amorphous Ge29Se71 | hybrid DFT (HSE06) (remark: a learned potential made the glass) | calculated E_gap (excl. tail states): 2.37 eV
amorphous Ge21Ga15S64 | hybrid DFT (HSE06) (remark: a learned potential made the glass) | calculated E_gap (excl. tail states): 2.93 eV
amorphous Ge15S85 | r2SCAN+D3 (remark: a learned potential made the glass) | calculated E_gap (excl. tail states): 2.49 eV
a-Se51.5As24Si13Ge11.5 | hybrid DFT (HSE06) (remark: a learned potential made the glass) | calculated E_gap (excl. tail states): 2.33 eV
a-Ge25Te75 | hybrid DFT (HSE06) (remark: a learned potential made the glass) | calculated E_gap (excl. tail states): 1.30 eV
a-S55Ge25Ga15Si5 | hybrid DFT (HSE06) (remark: a learned potential made the glass) | calculated E_gap (excl. tail states): 2.65 eV
a-Se64.5As24Ge11.5 | hybrid DFT (HSE06) (remark: a learned potential made the glass) | calculated E_gap (excl. tail states): 2.23 eV
a-S38.7Te25.8As24Ge11.5 | hybrid DFT (HSE06) (remark: a learned potential made the glass) | calculated E_gap (excl. tail states): 1.98 eV
a-S40Ge29As16Ga15 | hybrid DFT (HSE06) (remark: a learned potential made the glass) | calculated E_gap (excl. tail states): 1.98 eV
a-Te36.1As27Ge18Ga11Se7.9 | hybrid DFT (HSE06) (remark: a learned potential made the glass) | calculated E_gap (excl. tail states): 1.48 eV
a-S54Ge32Ga14 | hybrid DFT (HSE06) (remark: a learned potential made the glass) | calculated E_gap (excl. tail states): 2.55 eV
a-S71Si18Ga11 | r2SCAN+D3 (remark: a learned potential made the glass) | calculated E_gap (excl. tail states): 2.27 eV
a-Se38.7Ge36As19Te6.3 | hybrid DFT (HSE06) (remark: a learned potential made the glass) | calculated E_gap (excl. tail states): 1.71 eV
amorphous As40Sb10Se50 | hybrid DFT (HSE06) (remark: a learned potential made the glass) | calculated E_gap (excl. tail states): 2.05 eV
a-S40Ge32Sb14Si14 | hybrid DFT (HSE06) (remark: a learned potential made the glass) | calculated E_gap (excl. tail states): 1.75 eV
amorphous As60Se40 | hybrid DFT (HSE06) (remark: a learned potential made the glass) | calculated E_gap (excl. tail states): 1.91 eV